Computed values

## Sr4CaO5 [I4/m], (110)-oriented surface, 11.3 Å thick layer
MACE-MPA-0+D3(BJ) (machine-learned potential) results
surface energy: 1.21 J/m2

## MnFe2Co8Ni [Cmm2], (010)-oriented surface, 5.2 Å thick layer
GGA-PBEsol results
surface energy: 3.07 J/m2

## Mg5In2Ga [I4/mmm], (100)-oriented surface, 6.7 Å thick layer
PET-OMAD-S (machine-learned potential) results
surface energy: 0.62 J/m2

## MnRhAs [P63mc], (11-20) surface, 4.0 Å film
GGA-PBEsol results
surface energy: 1.46 J/m2

## CoNi [Pnma], (010) surface, 7.9 Å film
AM05 results
remark: doubtful: it includes the strain energy of another functional's geometry
surface energy: 2.70 J/m2

## BaLaAl2Ge2 [P-3m1], (11-20)-oriented surface, 8.6 Å thick layer
GGA-PBEsol results
surface energy: 0.94 J/m2

## Sc4HfN4 [R-3m], (10-11) surface, 8.2 Å film
HSE03 results
remark: doubtful: it includes the strain energy of another functional's geometry
surface energy: 2.33 J/m2

## Sc2SbS [Pnma], (001)-oriented surface, 6.5 Å thick layer
SCAN+rVV10 results
remark: doubtful: it includes the strain energy of another functional's geometry
surface energy: 1.58 J/m2

## Y2ScGaN4 [C2/m], (010)-oriented surface, 6.5 Å thick layer
GGA-PBEsol results
surface energy: 1.88 J/m2

## tellurium (Te) [Pm-3m], (001)-oriented surface, 6.5 Å thick layer
DFT-LDA results
surface energy: 0.35 J/m2

## Ti3Ir [Fm-3m], (110) surface, 6.6 Å film
PET-OMAD-S (machine-learned potential) results
surface energy: 2.03 J/m2

## cobalt (Co) [R-3m], (0001)-oriented surface, 14.7 Å thick layer
MEAM (force field) results
surface energy: 1.74 J/m2
measured: Co (Fm-3m): mean surface energy = 1.95 J/m² (solid at melting point)

## LaCuO3 [Pbcm], (010)-oriented surface, 12.6 Å thick layer
r2SCAN+D3(BJ) results
surface energy: 1.23 J/m2

## cesium metavanadate (CsVO3) [Pbcm], (010)-oriented surface, 12.1 Å thick layer
DFT-LDA results
surface energy: 0.35 J/m2

## PdNi2 [P-3m1], (10-10)-oriented surface, 9.0 Å thick layer
MEAM (force field) results
surface energy: 1.60 J/m2

## Sc2S [P63/mmc], (10-10) surface, 14.8 Å film
HSEsol results
remark: doubtful: it includes the strain energy of another functional's geometry
surface energy: 1.35 J/m2